{"formula": "indium niobium molybdenum sulfide InNbMo2S6", "sg": "P-62m, hexagonal", "xc": "r²SCAN+rVV10", "remark": "the crystal is unstable", "energy to give off solid S [eV per S atom]": 1.45}